DFT results

We ran LDA on the (11-20) MoNbN<sub>2</sub> surface (P-6m2) (8.9 Å film) and found that its density of states within about 0.2 eV of the Fermi energy is 0.439 states/eV per atom.

When the (110) tetragonal silver gallium sulfide surface (8.2 Å film) is calculated with PBE, the mean nearest-neighbour (NN) spacing is 2.333 Å, the slab thickness between the outermost nuclei is 7.173 Å and the minimum interatomic distance is 2.211 Å.

We ran PBEsol on the (11-20) Al<sub>2</sub>SrSi<sub>2</sub> surface (P-3m1) (4.2 Å film) and found that its ionization potential is 4.09 eV.

We ran optB88-vdW on the (110) Ru<sub>2</sub>NbTi surface (Fm-3m) (8.7 Å film) (remark: doubtful: it includes the strain energy of another functional's geometry) and found that its surface formation energy is 2.30 J/m2.

We ran PET-MAD-S 1.6 (machine-learned potential) on the (100) surface of ZrTiN (Cmmm) (13.9 Å film) and found that its surface formation energy is 2.16 J/m2.

When the point defect Ga<sub>Sn</sub> (4-fold site) in SnSi<sub>2</sub>CGe<sub>2</sub> (P3m1) (1 in 6) is calculated with PBE (remark: doubtful), the total spin moment m<sub>s</sub> of the cell is 0.367 μ_B and the maximum atom-resolved spin moment is 0.023 μ_B.

When the point defect Te<sub>i</sub><sup>0</sup> in BiSbSTe<sub>2</sub> (R3m) (35-atom cell, from the pure elements) is calculated with PBE+D3(BJ), the defect formation enthalpy ΔH<sub>f</sub> is 2.29 eV.

When a freestanding sheet of vanadium(III) bromide (VBr<sub>3</sub>) is calculated with WC, the magnetic moment per atom is 0.50 μB per atom.

When a (11-20)-oriented film of titanium monoxide (TiO) (about 8 Å thick, with Co for the outermost Ti) is calculated with PBEsol, the density of states within about 0.2 eV of the Fermi energy is 0.433 states/eV per atom, the DOS spin polarization near E<sub>F</sub> is -35.81 % and the maximum atom-resolved spin moment is 1.409 μ_B.

When the (11-20) NiAs-type CuSn surface (4.1 Å film) is calculated with PBE, the density of states within about 0.2 eV of the Fermi energy is 0.533 states/eV per atom.

We ran HSE06@PBE on AlYO3 (P3m1) and found that its computed band gap E<sub>g</sub> is 4.60 eV.

We ran r2SCAN on the (11-20) surface of CrMoCN (P3m1) (7.0 Å film) (remark: doubtful) and found that its work function is 4.15 eV.

We ran PW91 on the (110) TeSe surface (P4/mmm) (8.6 Å film) (remark: doubtful) and found that its density of states within about 0.2 eV of the Fermi energy is 0.668 states/eV per atom.

When C15 Mo<sub>2</sub>Zr (Fd-3m) is calculated with r2SCAN, the cell length a is 7.600 Å. In the lab, it shows a = 7.59 Å (C15 Laves, polycrystal).

When the point defect Fe<sub>Zn</sub> in hexagonal zinc indium sulfide (P6<sub>3</sub>mc) (1 in 6) is calculated with PBE+D3(BJ) (remark: doubtful: the moment doesn't fit the electron count, so bands are partly filled on this k-mesh), the total spin moment m<sub>s</sub> of the cell is 4.125 μ_B and the maximum atom-resolved spin moment is 3.208 μ_B.

We ran PBE+D3(BJ) on a freestanding sheet of tungsten disulfide (WS<sub>2</sub>) (P6<sub>3</sub>/mmc) (1 layer) and found that its energy of cleavage is 0.56 J/m2.

When KAgGeO3 (C2/c) is calculated with SevenNet-l3i5 (machine-learned potential), the ΔE<sub>f</sub> is -1.30 eV/atom.

We ran GFN1-xTB (tight binding) on MoTiS<sub>4</sub> (P-6m2) (remark: doubtful: it relaxed to a cell whose proportions differ from the given one's by over 8%) and found that its density of states within about 0.4 eV of the Fermi energy is 0.376 states/eV per atom.

We ran r2SCAN on the (110) surface of Ba2YNbO6 (Fm-3m) (9.0 Å film) and found that its electron affinity is 2.78 eV.

When a neutral Hg-on-Zn antisite in HgZnS2 (P3m1) (36-atom cell, from the pure elements) is calculated with LDA (remark: doubtful: it includes the strain energy of another functional's geometry), the defect formation enthalpy ΔH<sub>f</sub> is 1.06 eV.

When the (10-10) surface of wurtzite GaN (P63mc) (11.0 Å film) is calculated with HSE06@PBE, the computed smallest direct gap is 2.850 eV. Measurements on bulk GaN (P63mc) find a band gap of 3.3 eV (298 K).

We ran PBE+D3(BJ) on the point defect Va<sub>Ga</sub><sup>0</sup> (site 4 of 6) in Ga<sub>2</sub>NP (P3m1) (36-atom cell, from the pure elements) (remark: doubtful: it includes the strain energy of another functional's geometry) and found that its defect formation enthalpy ΔH<sub>f</sub> is 2.54 eV.

When Te substituting for Se (site 4 of 4) in a sheet of GeSb2Se4 (1 in 16) is calculated with rev-vdW-DF2 (remark: doubtful), the ionization potential is 4.85 eV.

When the point defect Bi<sub>Ti</sub> in ZrTiSrBaO<sub>6</sub> (F-43m) (1 in 4) is calculated with PBEsol, the cell length a is 8.180 Å, the average bond length at the dopant site (6 nearest neighbors) is 2.171 Å and the ΔV/V (per-atom volumes) is 3.080 %.